Computed values

Ba3Mg4Ge4 in Immm by r2SCAN meta-GGA => density of states at the Fermi level 0.070 per eV per atom